- Ti2CuAl in P3m1, #156, Si_{Al} (next to 6 Al, 3 Cu and 3 Ti), site fraction 1/8: HSE06 hybrid DFT (remark: doubtful: the cell isn't fully relaxed) density of states within about 0.4 eV of the Fermi energy 0.644 states/eV per atom
- ScMnGe in P4/nmm, #129, Fe_{Mn}, site fraction 1/8: HSE06 hybrid DFT density of states within about 0.4 eV of the Fermi energy 0.347 states/eV per atom, near-EF spin polarization -35.63 %, net spin magnetic moment per cell 28.71 μ_B, maximum site-projected spin moment 3.837 μ_B